## rhombohedral arsenic(III) telluride, Ta atom occupying an As lattice site, 1 out of 14
DFT-LDA results
remark: doubtful: the moment doesn't fit the electron count, so bands are partly filled on this k-mesh
net spin moment of the cell: 0.603 μB
largest spin moment on one atom: 0.186 μB